Relaxed structures from a DFT study of these cases:
- MoO2Cl2 adsorbed on a full inhibitor layer of (dimethylamino)trimethylsilane (bound by SiMe3(NMe2) + H* → SiC3H9* + C2H7N; 3.1 per nm²) on hydroxylated monoclinic HfO2(-111), with 2.3 terminal OH and 2.3 bridging OH per nm²
- the reaction MoO2Cl2 → MoO2Cl* + Cl* at a full inhibitor layer of (dimethylamino)trimethylsilane (bound by SiMe3(NMe2) + H* → SiC3H9* + C2H7N; 3.1 per nm²) on hydroxylated monoclinic HfO2(-111), with 2.3 terminal OH and 2.3 bridging OH per nm²
- the reaction O-[C3H9Si]* + MoO2Cl2 → O-MoO2Cl* + [C3H9Si]Cl at a full inhibitor layer of (dimethylamino)trimethylsilane (bound by SiMe3(NMe2) + H* → SiC3H9* + C2H7N; 3.1 per nm²) on hydroxylated monoclinic HfO2(-111), with 2.3 terminal OH and 2.3 bridging OH per nm²
- the reaction O-H* + MoO2Cl2 → O-MoO2Cl* + HCl at a full inhibitor layer of (dimethylamino)trimethylsilane (bound by SiMe3(NMe2) + H* → SiC3H9* + C2H7N; 3.1 per nm²) on hydroxylated monoclinic HfO2(-111), with 2.3 terminal OH and 2.3 bridging OH per nm²
- MoO2Cl2 adsorbed on a full inhibitor layer of (dimethylamino)trimethylsilane (bound by SiMe3(NMe2) + H* → SiC3H9* + C2H7N; 3.1 per nm²), less one molecule per cell, on hydroxylated monoclinic HfO2(-111), with 2.3 terminal OH and 2.3 bridging OH per nm²
- the reaction O-[C3H9Si]* + MoO2Cl2 → O-MoOCl2(O[C3H9Si])* at a full inhibitor layer of (dimethylamino)trimethylsilane (bound by SiMe3(NMe2) + H* → SiC3H9* + C2H7N; 3.1 per nm²), less one molecule per cell, on hydroxylated monoclinic HfO2(-111), with 2.3 terminal OH and 2.3 bridging OH per nm²
- the reaction O-H* + MoO2Cl2 → O-MoO2Cl* + HCl at a full inhibitor layer of (dimethylamino)trimethylsilane (bound by SiMe3(NMe2) + H* → SiC3H9* + C2H7N; 3.1 per nm²), less one molecule per cell, on hydroxylated monoclinic HfO2(-111), with 2.3 terminal OH and 2.3 bridging OH per nm²

They can include metastable forms and reference structures, such as a clean host or a free molecule. Learned potentials proposed many of the starting structures, and made any amorphous part.

A slab (C12Cl2H44Hf36MoO80Si4), relaxed in r2SCAN+rVV10 with the first 45 atoms held:
179
Lattice="11.8704 0 0 -4.9449 11.0328 0 0 0 32.5" pbc="T T F"
H 5.751 0.775 6.004
H 0.148 4.439 6
H 6.411 8.122 6.001
O 6.536 0.742 6.556
O 0.933 4.409 6.553
O 7.196 8.091 6.554
H 7.313 2.317 6.789
H 1.708 5.995 6.787
H -3.897 9.674 6.787
O 7.827 3.063 7.194
O 2.221 6.74 7.193
O -3.384 10.418 7.194
O 10.59 0.437 7.717
O 4.985 4.115 7.717
O -0.62 7.793 7.717
O 4.18 0.523 7.891
O -1.425 4.201 7.891
O 4.84 7.878 7.891
O 1.743 1.992 8.309
Hf 9.5 2.307 8.263
O 8.008 5.67 8.308
Hf 3.895 5.984 8.263
O 2.403 9.348 8.307
Hf -1.71 9.662 8.263
Hf 6.26 0.164 8.485
O 8.253 0.694 8.528
Hf 3.756 2.563 8.468
Hf 0.655 3.841 8.484
O 2.648 4.372 8.528
Hf -1.849 6.241 8.467
Hf 6.92 7.519 8.484
O -2.957 8.05 8.527
Hf 4.416 9.918 8.467
Hf 0.508 0.409 8.787
Hf 6.774 4.087 8.787
Hf 1.168 7.764 8.787
O 5.817 2.115 9.188
O 0.213 5.793 9.187
O 6.478 9.47 9.187
O -0.555 2.245 9.378
O 5.71 5.923 9.378
O 0.105 9.6 9.378
O 8.502 3.201 9.729
O 2.897 6.879 9.728
O -2.708 10.556 9.728
O 3.707 2.795 10.433
O -1.901 6.476 10.438
O 4.374 10.145 10.43
O 6.62 0.154 10.783
O 1.016 3.835 10.786
O 7.288 7.509 10.791
O 0.206 0.299 10.947
O 6.472 3.983 10.943
O 0.86 7.656 10.943
Hf 5.489 1.978 11.291
Hf -0.119 5.662 11.295
Hf 6.164 9.328 11.295
Hf -0.262 2.288 11.54
Hf 6.001 5.97 11.544
Hf 0.39 9.643 11.549
O 4.215 0.413 11.569
O -1.39 4.089 11.557
O 4.878 7.766 11.555
O 9.643 1.675 11.717
Hf 8.514 3.496 11.747
O 4.033 5.361 11.712
Hf 2.906 7.173 11.745
O -1.576 9.029 11.714
Hf -2.699 10.838 11.755
Hf 8.366 0.115 11.979
Hf 2.753 3.81 11.998
Hf -2.854 7.478 12.026
O 1.789 1.797 12.336
O 8.038 5.477 12.35
O 2.433 9.156 12.327
O 7.237 1.95 12.503
O 1.626 5.637 12.511
O -3.975 9.304 12.525
O 4.532 2.967 12.851
O -1.09 6.609 12.877
O 5.183 10.265 12.863
O -0.216 2.68 13.548
O 6.055 6.369 13.567
O 0.411 9.992 13.567
O 8.834 3.532 13.897
O 3.246 7.219 13.899
O -2.356 10.893 13.927
O 8.043 -0.001 14.081
O 2.424 3.69 14.111
O -3.178 7.368 14.154
Hf 1.512 1.704 14.455
Hf 7.76 5.366 14.482
Hf 2.154 9.057 14.454
O 0.225 0.157 14.765
O 5.626 1.397 14.833
Hf 7.623 1.934 14.787
Hf 4.511 3.217 14.805
Hf 2.034 5.675 14.826
Hf -1.1 6.894 14.838
O 0.898 7.499 14.826
Hf 5.177 10.575 14.812
O 6.535 3.761 14.903
Hf -3.568 9.362 14.897
Hf -1.247 3.484 15.034
O 0.052 5.091 14.955
O 6.339 8.772 15.022
Hf 5.021 7.17 15.054
Hf -0.578 10.832 15.081
O 9.729 1.573 15.313
O 4.117 5.238 15.287
O -1.474 8.896 15.359
O -2.356 5.307 15.547
O 3.924 9.01 15.514
O 3.266 1.686 15.564
O 0.45 2.653 16.095
O 6.651 6.182 16.117
O 1.157 10.04 16.088
H 1.655 10.778 16.495
H 0.969 3.312 16.574
O 7.487 1.47 16.762
O 2.008 5.829 16.823
O -3.546 9.781 16.847
H -0.759 7.49 17.333
H 5.907 3.347 17.431
H 9.282 3.701 17.525
H 4.34 4.241 17.517
H -1.114 5.73 17.474
H 5.495 10.95 17.453
H 3.985 0.548 17.594
H 4.149 7.211 17.585
H 10.641 2.556 17.746
Si 6.252 5.816 17.689
H 4.007 9.991 17.699
H -0.572 9.839 17.829
C 5.364 4.178 17.895
C -0.582 6.572 17.918
H 1.113 1.61 18.003
H 5.59 8.187 17.97
C 4.576 10.854 18.05
Si 8.487 1.387 18.057
C 9.66 2.86 18.12
C 5.106 7.219 18.126
H 1.969 8.657 18.069
Si 1.251 6.29 18.193
C -1.161 10.682 18.197
Si -3.004 10.324 18.285
H 8.53 6.466 18.358
C 1.119 0.883 18.813
C 7.749 5.837 18.783
H 8.156 4.839 18.94
H -1.059 6.764 18.883
C 1.852 7.927 18.875
H 5.296 3.937 18.96
H 0.087 0.734 19.136
H 9.81 3.248 19.132
H 0.993 3.999 19.15
H 4.916 10.62 19.064
H 4.823 7.155 19.179
H -0.77 10.927 19.19
H 2.786 7.87 19.432
C 1.48 4.93 19.456
H 6.8 0.418 19.572
C 7.412 1.325 19.584
H 6.737 2.181 19.625
H 2.545 4.719 19.581
H -2.672 8.206 19.584
H 1.086 8.317 19.553
H 1.67 1.313 19.655
H 7.53 8.768 19.684
C -3.298 9.094 19.66
H 7.489 6.238 19.766
H 1.076 5.209 20.432
H 8.005 1.32 20.502
H -3.081 9.574 20.62
O 4.652 5.631 21.23
Cl 4.016 2.471 21.326
O 6.797 4.058 21.64
Mo 5.181 4.255 22.035
Cl 4.983 4.553 24.255

A slab (C12Cl2H44Hf36MoO80Si4), relaxed in r2SCAN+rVV10 with the first 45 atoms held:
179
Lattice="11.8704 0 0 -4.9449 11.0328 0 0 0 32.5" pbc="T T F"
H 5.751 0.775 6.004
H 0.148 4.439 6
H 6.411 8.122 6.001
O 6.536 0.742 6.556
O 0.933 4.409 6.553
O 7.196 8.091 6.554
H 7.313 2.317 6.789
H 1.708 5.995 6.787
H -3.897 9.674 6.787
O 7.827 3.063 7.194
O 2.221 6.74 7.193
O -3.384 10.418 7.194
O 10.59 0.437 7.717
O 4.985 4.115 7.717
O -0.62 7.793 7.717
O 4.18 0.523 7.891
O -1.425 4.201 7.891
O 4.84 7.878 7.891
O 1.743 1.992 8.309
Hf 9.5 2.307 8.263
O 8.008 5.67 8.308
Hf 3.895 5.984 8.263
O 2.403 9.348 8.307
Hf -1.71 9.662 8.263
Hf 6.26 0.164 8.485
O 8.253 0.694 8.528
Hf 3.756 2.563 8.468
Hf 0.655 3.841 8.484
O 2.648 4.372 8.528
Hf -1.849 6.241 8.467
Hf 6.92 7.519 8.484
O -2.957 8.05 8.527
Hf 4.416 9.918 8.467
Hf 0.508 0.409 8.787
Hf 6.774 4.087 8.787
Hf 1.168 7.764 8.787
O 5.817 2.115 9.188
O 0.213 5.793 9.187
O 6.478 9.47 9.187
O -0.555 2.245 9.378
O 5.71 5.923 9.378
O 0.105 9.6 9.378
O 8.502 3.201 9.729
O 2.897 6.879 9.728
O -2.708 10.556 9.728
O 3.703 2.778 10.431
O -1.905 6.466 10.44
O 4.367 10.135 10.432
O 6.616 0.15 10.786
O 1.01 3.832 10.786
O 7.285 7.503 10.789
O 0.204 0.297 10.944
O 6.474 3.981 10.941
O 0.862 7.657 10.94
Hf 5.491 1.974 11.292
Hf -0.122 5.663 11.298
Hf 6.162 9.328 11.293
Hf -0.265 2.282 11.542
Hf 6.004 5.963 11.54
O 4.22 0.411 11.601
O -1.385 4.09 11.59
O 4.883 7.768 11.581
Hf 0.39 9.638 11.553
O 9.635 1.675 11.697
O 4.03 5.363 11.695
Hf 2.906 7.174 11.744
O -1.58 9.031 11.696
Hf 8.514 3.493 11.75
Hf -2.7 10.834 11.756
Hf 8.362 0.117 11.984
Hf 2.754 3.808 11.981
Hf -2.854 7.479 12.024
O 1.782 1.79 12.339
O 2.432 9.153 12.339
O 8.045 5.471 12.359
O 7.237 1.951 12.503
O 1.629 5.639 12.504
O -3.975 9.301 12.516
O 4.542 2.991 12.836
O -1.072 6.656 12.87
O 5.195 10.302 12.856
O -0.252 2.6 13.562
O 6.046 6.317 13.562
O 0.397 9.933 13.582
O 8.822 3.525 13.918
O 3.223 7.212 13.903
O -2.382 10.876 13.941
O 2.416 3.677 14.078
O -3.182 7.349 14.149
O 3.084 11.021 14.086
Hf 1.492 1.692 14.46
Hf 7.758 5.358 14.498
Hf 2.146 9.04 14.476
O 5.609 1.383 14.778
Hf 7.604 1.926 14.809
Hf 4.506 3.22 14.788
O 0.01 5.065 14.818
Hf 2.014 5.624 14.812
Hf -1.101 6.885 14.84
Hf 5.171 10.569 14.806
O 0.235 0.134 14.885
O 6.522 3.761 14.936
O 0.922 7.455 14.944
O 6.315 8.756 14.924
Hf -3.58 9.323 14.908
Hf -1.254 3.468 15.043
Hf 5.015 7.162 15.02
Hf -0.589 10.826 15.075
O 9.698 1.546 15.348
O 4.1 5.246 15.292
O -1.478 8.889 15.352
O 3.262 1.702 15.531
O 3.923 9.015 15.534
O -2.353 5.31 15.582
O 0.461 2.694 16.093
O 6.642 6.233 16.108
O 1.133 10.032 16.101
H 0.995 3.39 16.513
H 1.625 10.761 16.526
O 7.375 1.533 16.78
O 1.879 5.302 16.793
O -3.628 9.465 16.894
H 3.539 0.684 17.375
H -0.069 7.639 17.416
H 9.399 3.538 17.531
H -1.052 6.126 17.466
H 4.337 4.671 17.648
H 5.802 3.654 17.672
Si 6.398 6.05 17.743
H 4.613 7.848 17.68
H -0.692 10.083 17.717
H 4.756 10.52 17.74
H 10.544 2.196 17.778
H 0.59 1.243 17.893
H 6.242 8.469 17.94
C -0.289 6.725 17.98
C 5.331 4.554 18.085
C -1.391 10.854 18.052
Si 8.216 1.455 18.179
C 9.644 2.673 18.163
Si 1.274 5.728 18.247
C 5.56 7.654 18.2
H 3.151 10.007 18.245
H 8.697 6.689 18.28
Si -3.124 10.174 18.275
C 3.929 10.754 18.417
H 8.483 4.951 18.498
C 8.012 5.921 18.638
C 0.687 0.543 18.725
H 0.272 3.492 18.767
H 2.673 7.73 18.808
H -0.74 7.034 18.926
H 3.95 0.208 18.996
H 11.56 0.178 18.981
H 9.873 3.074 19.154
H 5.215 4.389 19.16
C 2.489 6.744 19.234
C 0.942 4.197 19.257
H 3.441 6.221 19.324
H 5.32 7.722 19.263
H 4.309 10.611 19.433
H 6.125 1.362 19.522
H 1.882 3.674 19.455
H 1.07 1.094 19.588
C 7.099 1.847 19.629
O 0.926 9.487 19.571
H 6.925 2.919 19.731
H 7.866 6.069 19.711
H -2.344 8.231 19.671
C -3.081 9.03 19.755
H 7.819 8.571 19.952
H 0.499 4.456 20.223
H 2.103 6.877 20.25
H 7.555 1.499 20.561
H -2.822 9.635 20.63
Mo 0.748 9.499 21.236
O -0.246 10.801 21.594
Cl -0.248 7.603 21.93
Cl 2.758 9.768 22.211

A slab (C12Cl2H44Hf36MoO80Si4), relaxed in r2SCAN+rVV10 with the first 45 atoms held:
179
Lattice="11.8704 0 0 -4.9449 11.0328 0 0 0 32.5" pbc="T T F"
H 5.751 0.775 6.004
H 0.148 4.439 6
H 6.411 8.122 6.001
O 6.536 0.742 6.556
O 0.933 4.409 6.553
O 7.196 8.091 6.554
H 7.313 2.317 6.789
H 1.708 5.995 6.787
H -3.897 9.674 6.787
O 7.827 3.063 7.194
O 2.221 6.74 7.193
O -3.384 10.418 7.194
O 10.59 0.437 7.717
O 4.985 4.115 7.717
O -0.62 7.793 7.717
O 4.18 0.523 7.891
O -1.425 4.201 7.891
O 4.84 7.878 7.891
O 1.743 1.992 8.309
Hf 9.5 2.307 8.263
O 8.008 5.67 8.308
Hf 3.895 5.984 8.263
O 2.403 9.348 8.307
Hf -1.71 9.662 8.263
Hf 6.26 0.164 8.485
O 8.253 0.694 8.528
Hf 3.756 2.563 8.468
Hf 0.655 3.841 8.484
O 2.648 4.372 8.528
Hf -1.849 6.241 8.467
Hf 6.92 7.519 8.484
O -2.957 8.05 8.527
Hf 4.416 9.918 8.467
Hf 0.508 0.409 8.787
Hf 6.774 4.087 8.787
Hf 1.168 7.764 8.787
O 5.817 2.115 9.188
O 0.213 5.793 9.187
O 6.478 9.47 9.187
O -0.555 2.245 9.378
O 5.71 5.923 9.378
O 0.105 9.6 9.378
O 8.502 3.201 9.729
O 2.897 6.879 9.728
O -2.708 10.556 9.728
O 3.703 2.778 10.431
O -1.905 6.465 10.439
O 4.366 10.134 10.432
O 6.616 0.15 10.786
O 1.01 3.832 10.786
O 7.285 7.502 10.788
O 0.204 0.297 10.943
O 6.474 3.981 10.94
O 0.862 7.657 10.939
Hf 5.491 1.974 11.292
Hf -0.122 5.663 11.298
Hf 6.163 9.328 11.293
Hf -0.265 2.281 11.541
Hf 6.004 5.963 11.54
O 4.22 0.411 11.601
O -1.385 4.09 11.59
O 4.883 7.768 11.582
Hf 0.39 9.637 11.553
O 9.635 1.675 11.696
O 4.03 5.363 11.693
Hf 2.907 7.175 11.744
O -1.58 9.03 11.695
Hf 8.514 3.492 11.75
Hf -2.7 10.833 11.756
Hf 8.361 0.117 11.984
Hf 2.754 3.809 11.982
Hf -2.854 7.478 12.024
O 1.782 1.789 12.338
O 2.433 9.153 12.339
O 8.046 5.471 12.358
O 7.237 1.952 12.503
O 1.629 5.639 12.502
O -3.975 9.3 12.514
O 4.543 2.993 12.836
O -1.071 6.655 12.871
O 5.197 10.304 12.854
O -0.253 2.598 13.56
O 6.047 6.317 13.561
O 0.398 9.935 13.58
O 8.821 3.524 13.917
O 3.223 7.213 13.903
O -2.383 10.876 13.94
O 2.415 3.677 14.077
O -3.182 7.347 14.149
O 3.084 11.021 14.084
Hf 1.493 1.691 14.461
Hf 7.758 5.356 14.498
Hf 2.146 9.041 14.477
O 5.608 1.382 14.77
Hf 7.603 1.924 14.81
Hf 4.506 3.219 14.788
O 0.012 5.066 14.819
Hf 2.015 5.624 14.812
Hf -1.1 6.885 14.84
Hf 5.172 10.569 14.805
O 0.236 0.134 14.887
O 6.523 3.759 14.941
O 0.922 7.457 14.944
O 6.315 8.755 14.918
Hf -3.579 9.322 14.908
Hf -1.254 3.468 15.04
Hf 5.016 7.163 15.019
Hf -0.588 10.826 15.073
O 9.698 1.548 15.347
O 4.1 5.245 15.289
O -1.478 8.889 15.353
O 3.263 1.702 15.53
O 3.924 9.015 15.531
O -2.353 5.308 15.582
O 0.458 2.692 16.093
O 6.641 6.234 16.106
O 1.131 10.036 16.1
H 0.993 3.386 16.515
H 1.623 10.771 16.517
O 7.368 1.513 16.777
O 1.884 5.312 16.793
O -3.631 9.451 16.892
H 3.514 0.699 17.395
H -0.065 7.643 17.417
H -1.05 6.13 17.453
H 9.381 3.512 17.573
H 4.332 4.677 17.641
H 5.791 3.65 17.666
Si 6.395 6.048 17.742
H 4.596 7.827 17.682
H -0.709 10.1 17.729
H 4.689 10.467 17.744
H 10.515 2.16 17.795
H 0.548 1.216 17.874
H 6.22 8.469 17.932
C -0.291 6.726 17.976
C 5.325 4.552 18.08
C -1.416 10.864 18.066
Si 8.186 1.429 18.191
C 9.621 2.637 18.193
Si 1.269 5.724 18.246
C 5.548 7.648 18.198
H 8.697 6.685 18.267
H 3.085 9.987 18.279
Si -3.143 10.166 18.277
C 3.879 10.722 18.433
H 8.482 4.947 18.489
C 8.013 5.918 18.631
C 0.645 0.521 18.711
H 0.231 3.496 18.736
H 2.667 7.715 18.839
H -0.748 7.031 18.92
H 11.521 0.141 18.956
H 3.914 0.209 19.018
H 9.855 3.018 19.19
C 0.921 4.178 19.231
H 5.205 4.386 19.155
C 2.475 6.728 19.259
H 5.314 7.718 19.263
H 1.853 3.632 19.406
H 3.425 6.202 19.362
H 4.272 10.582 19.445
H 6.074 1.342 19.502
H 1.008 1.082 19.576
C 7.049 1.823 19.625
O 0.888 9.456 19.585
H 6.878 2.895 19.73
H 7.876 6.068 19.705
H -2.361 8.227 19.676
C -3.102 9.022 19.756
H 7.799 8.559 19.948
H 0.496 4.427 20.208
H 2.07 6.858 20.268
H 7.489 1.469 20.562
H -2.85 9.629 20.632
Mo 0.719 9.486 21.251
O -0.267 10.796 21.604
Cl -0.283 7.597 21.959
Cl 2.736 9.763 22.21

A slab (C12H44Hf36O78Si4), relaxed in r2SCAN+rVV10 with the first 45 atoms held:
174
Lattice="11.8704 0 0 -4.9449 11.0328 0 0 0 27.5" pbc="T T F"
H 5.751 0.775 6.004
H 0.148 4.439 6
H 6.411 8.122 6.001
O 6.536 0.742 6.556
O 0.933 4.409 6.553
O 7.196 8.091 6.554
H 7.313 2.317 6.789
H 1.708 5.995 6.787
H -3.897 9.674 6.787
O 7.827 3.063 7.194
O 2.221 6.74 7.193
O -3.384 10.418 7.194
O 10.59 0.437 7.717
O 4.985 4.115 7.717
O -0.62 7.793 7.717
O 4.18 0.523 7.891
O -1.425 4.201 7.891
O 4.84 7.878 7.891
O 1.743 1.992 8.309
Hf 9.5 2.307 8.263
O 8.008 5.67 8.308
Hf 3.895 5.984 8.263
O 2.403 9.348 8.307
Hf -1.71 9.662 8.263
Hf 6.26 0.164 8.485
O 8.253 0.694 8.528
Hf 3.756 2.563 8.468
Hf 0.655 3.841 8.484
O 2.648 4.372 8.528
Hf -1.849 6.241 8.467
Hf 6.92 7.519 8.484
O -2.957 8.05 8.527
Hf 4.416 9.918 8.467
Hf 0.508 0.409 8.787
Hf 6.774 4.087 8.787
Hf 1.168 7.764 8.787
O 5.817 2.115 9.188
O 0.213 5.793 9.187
O 6.478 9.47 9.187
O -0.555 2.245 9.378
O 5.71 5.923 9.378
O 0.105 9.6 9.378
O 8.502 3.201 9.728
O 2.897 6.879 9.728
O -2.708 10.556 9.728
O 3.704 2.79 10.435
O -1.901 6.473 10.438
O 4.372 10.143 10.431
O 6.618 0.153 10.785
O 1.016 3.832 10.785
O 7.284 7.507 10.789
O 0.206 0.301 10.947
O 6.473 3.982 10.942
O 0.86 7.654 10.941
Hf 5.487 1.979 11.292
Hf -0.117 5.659 11.292
Hf 6.161 9.327 11.295
Hf -0.261 2.287 11.545
Hf 6 5.967 11.542
Hf 0.391 9.638 11.541
O 4.216 0.414 11.585
O -1.387 4.089 11.563
O 4.878 7.765 11.564
O 9.645 1.674 11.72
Hf 8.517 3.497 11.746
O 4.031 5.361 11.704
Hf 2.905 7.168 11.748
O -1.579 9.031 11.705
Hf -2.703 10.839 11.756
Hf 8.366 0.112 11.98
Hf 2.751 3.81 12.001
Hf -2.857 7.482 12.022
O 1.785 1.799 12.347
O 8.041 5.477 12.348
O 2.434 9.15 12.334
O 7.241 1.954 12.502
O 1.625 5.632 12.511
O -3.977 9.304 12.518
O 4.538 2.989 12.844
O -1.084 6.618 12.872
O 5.18 10.268 12.863
O -0.217 2.679 13.56
O 6.052 6.352 13.565
O 0.402 9.954 13.559
O 8.836 3.541 13.901
O 3.237 7.205 13.908
O -2.372 10.888 13.927
O 2.429 3.684 14.121
O -3.179 7.369 14.145
O 3.092 11.025 14.078
Hf 1.506 1.702 14.471
Hf 7.767 5.37 14.482
Hf 2.148 9.049 14.466
O 0.214 0.156 14.755
O 5.616 1.388 14.759
Hf 7.615 1.931 14.778
Hf 4.517 3.212 14.8
Hf -1.097 6.897 14.826
Hf 5.167 10.577 14.813
O 6.542 3.76 14.94
Hf 2.038 5.662 14.853
O 0.901 7.492 14.865
Hf -3.579 9.363 14.908
Hf -1.247 3.489 15.043
O 0.053 5.09 14.956
Hf 5.022 7.161 15.049
O 6.327 8.776 15.009
Hf -0.581 10.827 15.046
O 9.705 1.579 15.333
O 4.142 5.225 15.306
O -1.487 8.89 15.376
O 3.918 9.004 15.519
O 3.277 1.673 15.572
O -2.347 5.323 15.564
O 0.409 2.621 16.114
O 6.684 6.242 16.094
O 1.119 10.066 16.09
H 1.63 10.827 16.454
O 7.402 1.378 16.725
H 0.935 3.188 16.689
O 2.053 5.786 16.833
O -3.581 9.802 16.853
H 6.349 3.498 17.636
H 8.997 3.61 17.599
H 5.425 11.002 17.558
H 4.745 4.266 17.72
Si 6.49 5.992 17.723
H -0.897 6.527 17.67
H 4.278 7.139 17.69
H 3.983 9.948 17.666
H 2.423 1.633 17.853
H 5.61 8.3 17.943
H 10.393 2.575 17.973
H 1.402 8.606 17.953
H -0.611 10.202 18
Si 8.296 1.283 18.094
C 5.776 4.31 18.089
H -0.624 4.833 18.068
C 4.478 10.824 18.088
C 5.246 7.299 18.188
C 9.365 2.818 18.26
H 8.842 5.502 18.252
C -0.361 5.855 18.35
Si 1.482 6.158 18.316
H 8.533 7.227 18.257
Si -3.107 10.288 18.341
H 0.751 1.491 18.423
C 1.767 1.112 18.554
C 8.123 6.259 18.553
H -1.228 8.666 18.569
C -1.347 9.747 18.669
C 1.753 7.952 18.756
H 2.795 8.196 18.961
H 4.75 10.572 19.116
H 5.741 4.134 19.168
H 9.393 3.241 19.267
H 2.167 3.991 19.325
H -0.779 6.037 19.343
H 5.016 7.29 19.257
H 6.602 0.105 19.43
C 7.124 1.062 19.531
H 2.09 1.356 19.57
H 6.368 1.847 19.574
C 2.295 5.047 19.579
H 3.368 5.241 19.644
H 8.045 6.235 19.643
H 6.663 9.989 19.629
H 1.175 8.196 19.652
H 7.628 8.52 19.745
C -4.19 9.606 19.708
H -1.056 10.023 19.687
H 7.656 1.047 20.486
H 1.87 5.204 20.574
H -3.787 9.95 20.665

A slab (C12ClH43Hf36MoO80Si4), relaxed in r2SCAN+rVV10 with the first 45 atoms held:
177
Lattice="11.8704 0 0 -4.9449 11.0328 0 0 0 32.5" pbc="T T F"
H 5.751 0.775 6.004
H 0.148 4.439 6
H 6.411 8.122 6.001
O 6.536 0.742 6.556
O 0.933 4.409 6.553
O 7.196 8.091 6.554
H 7.313 2.317 6.789
H 1.708 5.995 6.787
H -3.897 9.674 6.787
O 7.827 3.063 7.194
O 2.221 6.74 7.193
O -3.384 10.418 7.194
O 10.59 0.437 7.717
O 4.985 4.115 7.717
O -0.62 7.793 7.717
O 4.18 0.523 7.891
O -1.425 4.201 7.891
O 4.84 7.878 7.891
O 1.743 1.992 8.309
Hf 9.5 2.307 8.263
O 8.008 5.67 8.308
Hf 3.895 5.984 8.263
O 2.403 9.348 8.307
Hf -1.71 9.662 8.263
Hf 6.26 0.164 8.485
O 8.253 0.694 8.528
Hf 3.756 2.563 8.468
Hf 0.655 3.841 8.484
O 2.648 4.372 8.528
Hf -1.849 6.241 8.467
Hf 6.92 7.519 8.484
O -2.957 8.05 8.527
Hf 4.416 9.918 8.467
Hf 0.508 0.409 8.787
Hf 6.774 4.087 8.787
Hf 1.168 7.764 8.787
O 5.817 2.115 9.188
O 0.213 5.793 9.187
O 6.478 9.47 9.187
O -0.555 2.245 9.378
O 5.71 5.923 9.378
O 0.105 9.6 9.378
O 8.502 3.201 9.729
O 2.897 6.879 9.728
O -2.708 10.556 9.728
O 3.693 2.793 10.44
O -1.89 6.479 10.436
O 4.375 10.146 10.425
O 6.615 0.162 10.775
O 1.023 3.838 10.785
O 7.285 7.514 10.792
O 0.199 0.3 10.947
O 6.483 3.986 10.941
O 0.858 7.636 10.953
Hf 5.479 1.994 11.294
Hf -0.109 5.651 11.298
Hf 6.164 9.331 11.293
Hf -0.262 2.291 11.524
O -1.392 4.088 11.544
Hf 5.998 5.967 11.542
Hf 0.389 9.639 11.529
O 4.222 0.42 11.58
O 4.875 7.765 11.557
O 9.63 1.676 11.713
O 4.026 5.355 11.699
Hf 2.909 7.147 11.744
O -1.573 9.038 11.71
Hf 8.519 3.498 11.759
Hf -2.7 10.867 11.778
Hf 8.352 0.118 11.959
Hf 2.759 3.771 12.038
Hf -2.846 7.489 12.006
O 1.752 1.82 12.348
O 8.06 5.486 12.338
O 2.434 9.153 12.296
O 7.212 1.951 12.529
O -3.971 9.321 12.526
O 1.639 5.583 12.555
O 4.575 3.034 12.841
O 5.146 10.27 12.845
O -1.096 6.592 12.872
O -0.263 2.675 13.544
O 6.06 6.336 13.556
O 0.398 9.934 13.559
O 8.824 3.535 13.913
O 3.248 7.222 13.882
O -2.332 10.92 13.923
O -3.164 7.388 14.133
O 3.03 11.025 14.065
O 2.502 3.585 14.25
Hf 2.176 9.029 14.418
Hf 1.327 1.746 14.546
Hf 7.814 5.398 14.464
O 0.18 0.105 14.745
Hf 7.614 1.932 14.769
Hf 4.621 3.399 14.818
Hf -1.089 6.883 14.83
O 0.884 7.5 14.763
Hf 5.134 10.57 14.786
O 5.334 1.456 14.934
O 6.576 3.796 14.92
Hf 2.042 5.692 14.869
O 6.327 8.772 14.913
Hf -3.595 9.364 14.894
O 0.08 5.113 14.974
Hf 5.037 7.195 15.038
Hf -1.192 3.474 15.121
Hf -0.577 10.693 15.084
O 9.642 1.548 15.289
O 4.156 5.324 15.286
O -1.532 8.868 15.463
O 3.931 9.015 15.505
O -2.33 5.333 15.568
O 0.358 2.619 16.033
O 6.708 6.267 16.077
O 1.186 9.974 16.051
O 2.703 0.885 16.162
H 1.629 10.723 16.494
O 7.382 1.52 16.722
O 2.177 6.167 16.789
O 3.911 3.112 16.906
O -3.806 9.559 16.908
H -0.755 7.252 17.413
H 5.3 10.967 17.443
H 9.051 3.736 17.522
H -0.676 5.473 17.6
O 4.867 0.657 17.675
Mo 3.478 1.61 17.669
Si 6.628 6.183 17.733
H 4.35 7.157 17.683
H 3.8 10.048 17.68
H 10.46 2.672 17.795
H 6.469 3.695 17.799
H 5.579 8.447 17.817
H 1.275 1.896 17.898
H 0.066 0.819 17.983
C -0.366 6.427 18.027
H -3.131 7.434 18.012
C 4.383 10.895 18.043
Si 8.312 1.432 18.065
C 9.453 2.929 18.145
H 8.961 5.703 18.141
C 5.312 7.439 18.139
H 1.626 8.989 18.11
H -0.987 9.491 18.095
Si 1.483 6.522 18.222
H 5.004 4.451 18.416
C 6.09 4.533 18.388
C 8.306 6.525 18.423
Si -3.433 10.126 18.37
C 1.043 0.971 18.46
C 1.875 8.234 18.857
C -1.698 9.638 18.906
H -0.87 6.53 18.99
H 9.56 3.345 19.15
H 4.697 10.651 19.06
H 1.607 4.271 19.231
H 5.109 7.478 19.212
H 2.915 8.366 19.155
H 6.464 4.42 19.41
H -1.826 8.67 19.399
H 0.892 1.249 19.501
C 1.985 5.261 19.497
H 8.305 6.581 19.514
H 6.73 0.339 19.603
C 7.256 1.298 19.599
H 3.071 5.182 19.591
H -1.254 10.308 19.645
H 6.507 2.084 19.68
H 1.252 8.422 19.738
H 6.337 9.871 19.73
C 7.376 9.559 19.8
Cl 3.438 2.169 19.914
H 7.4 8.477 19.918
H 7.886 1.334 20.493
H 1.584 5.513 20.482
H -4.074 9.998 20.71
